Calculated properties

wet-etch reaction in which aqueous HF cleaves the Si-O bond of SiF3-OPO(OH)2 (a molecular model of phosphosilicate glass), 3 extra explicit H2O, [etchant] = 1 M, associative alternative to the lowest pathway found
functional: PBE0-D3(BJ)/SMD//B3LYP-D4
remark: this method missed its lab check; rough, as a constrained structure stands in for a saddle; a structure keeps a stray imaginary mode
Gibbs energy barrier at 25 °C (largest rise from the reactants or any minimum reached first): 38.9 kJ/mol

the aqueous cleavage of the Ge-Si bond of Ge(SiH3)(OH)2-SiH3 (a cluster model of SiGe) by HF with H3O⁺, 3 further explicit waters, etchant at 1 mol/L, its parts already together, an alternative to the lowest path found, associative path
functional: ωB97M-V/C-PCM//B3LYP-D4
remark: this method missed its lab check; ωB97M-V's barriers for Ge and SiGe are far above those from measured etch rates
Gibbs energy barrier at 25 °C (largest rise from the reactants or any minimum reached first): 184.2 kJ/mol

Si–N bond cleavage by aqueous HF2⁻ in the silicon nitride cluster model Si(NH2)2F-NHSiH3, with 4 extra explicit water molecules and 1 M etchant, via an associative route
functional: LC-ωPBE-D3(BJ)/SMD//B3LYP-D4
remark: this method missed its lab check; probably overstates the barrier, as another protonated group would leave first; another path, with a much lower barrier, may be taken instead; ωB97M-V's Si-N barriers are far below those from measured etch rates
Gibbs energy barrier at 25 °C (largest rise from the reactants or any minimum reached first): 51.0 kJ/mol
log10 of the Eyring rate per bond in s⁻¹ (25 °C, 1 mol/L of etchant): 3.9

Si(OH)3-OSi(OH)3 + OH⁻ + N(CH3)4⁺ reaction (aqueous, Si-O cleavage, SiO2 cluster model), associative mechanism, 3 additional explicit waters, preformed etchant complex at 1 mol/L
functional: ωB97M-V/SMD//B3LYP-D4
remark: this method missed its lab check
Gibbs energy barrier at 25 °C (largest rise from the reactants or any minimum reached first): 58.3 kJ/mol
log10 of the Eyring rate per bond in s⁻¹ (25 °C, 1 mol/L of preassociated etchant): 2.6

Hf-O hydrolysis step in acidic wet etching of HfO2 (modeled by the Hf(OH)3-OHf(OH)3 cluster) with aqueous H3O⁺, 1 further explicit water, etchant at 1 mol/L, hydrolysis
functional: r2SCAN-D4/SMD//B3LYP-D4
remark: this method missed its lab check; the metal has fewer neighbors than in many solids, so may react far more easily than its film; the metal may hold too few waters; with so few waters the separated reactants lie too high, so the etchant seems too reactive; ωB97M-V's barriers on metals are below measured ones; forms with a further bridge, which can be much lower, were left out
Gibbs energy barrier at 25 °C (largest rise from the reactants or any minimum reached first): 56.0 kJ/mol
log10 of the Eyring rate per bond in s⁻¹ (25 °C, 1 mol/L of etchant): 3.0

aqueous cleavage of the Si-H bond of Si(OH)-H on an edge of a ten-atom cage cut from silicon and capped with H, as on a (100) face (a cluster model of silicon) by F⁻, with 3 extra explicit water molecules and 1 M etchant, via an associative route
functional: ωB97M-V/C-PCM//B3LYP-D4
remark: this method missed its lab check
Gibbs energy barrier at 25 °C (largest rise from the reactants or any minimum reached first): 80.0 kJ/mol
log10 of the Eyring rate per bond in s⁻¹ (25 °C, 1 mol/L of etchant): -1.2

the aqueous cleavage of the Si-Ge bond of Si(GeH3)F2-GeH3 (a cluster model of SiGe) by OH⁻, 3 further explicit waters, etchant at 1 mol/L, an alternative to the lowest path found, associative path
functional: ωB97M-V/C-PCM//B3LYP-D4
remark: this method missed its lab check; rough, as a constrained structure stands in for a saddle; ωB97M-V's barriers for Ge and SiGe are far above those from measured etch rates
Gibbs energy barrier at 25 °C (largest rise from the reactants or any minimum reached first): 46.8 kJ/mol

Si–O bond cleavage in the silicon oxynitride cluster model Si(NH2)3-OSiH3 by H3PO4 in aqueous solution, 3 extra explicit H2O, [etchant] = 1 M, associative alternative to the lowest pathway found
functional: r2SCAN-D4/SMD//B3LYP-D4
remark: this method missed its lab check
Gibbs energy barrier at 25 °C (largest rise from the reactants or any minimum reached first): 115.6 kJ/mol

the aqueous cleavage of the Si-O bond of Si(OH)3-OSiH3 (a cluster model of SiO2) by HF2⁻, no further explicit waters, etchant at 1 mol/L, associative path
functional: r2SCAN-D4/SMD//B3LYP-D4
remark: this method missed its lab check; with so few waters the separated reactants lie too high, so the etchant seems too reactive
Gibbs energy barrier at 25 °C (largest rise from the reactants or any minimum reached first): 37.3 kJ/mol
log10 of the Eyring rate per bond in s⁻¹ (25 °C, 1 mol/L of etchant): 6.3

Si–N bond cleavage by aqueous HF2⁻ in the silicon nitride cluster model Si(NH2)3-NHSiH3, 3 extra explicit H2O, [etchant] = 1 M, associative alternative to the lowest pathway found
functional: ωB97M-V/C-PCM//B3LYP-D4
remark: this method missed its lab check; ωB97M-V's Si-N barriers are far below those from measured etch rates
Gibbs energy barrier at 25 °C (largest rise from the reactants or any minimum reached first): 74.8 kJ/mol

P-O bond-breaking step in PSG wet etching by aqueous OH⁻ (cluster model PO(OH)2-OSi(OH)3), 3 further explicit waters, etchant at 1 mol/L, an alternative to the lowest path found, dissociative path
functional: ωB97M-V/SMD//B3LYP-D4
remark: this method missed its lab check; rough, as a constrained structure stands in for a saddle
Gibbs energy barrier at 25 °C (largest rise from the reactants or any minimum reached first): 137.9 kJ/mol

the aqueous cleavage of the In-As bond of In(OH)2(H2O)-AsH2 (a cluster model of InAs) by HF, 3 further explicit waters, etchant at 1 mol/L, an alternative to the lowest path found, a path on which the metal first binds the new group
functional: ωB97M-V/SMD//B3LYP-D4
remark: this method missed its lab check; the metal has fewer neighbors than in many solids, so may react far more easily than its film; the metal may hold too few waters; ωB97M-V's barriers on metals are below measured ones
Gibbs energy barrier at 25 °C (largest rise from the reactants or any minimum reached first): 101.8 kJ/mol